Q: What does PET-MAD-S 1.6 (machine-learned potential) give for GaIn₃Au₂Ti₂ [Fmmm, no. 69]?
A: The formation energy per atom is -0.28 eV atom⁻¹.

Q: What does RPA@r2SCAN give for PtRu₂ [I4/mmm, no. 139]?
A: The formation energy per atom is -0.02 eV atom⁻¹.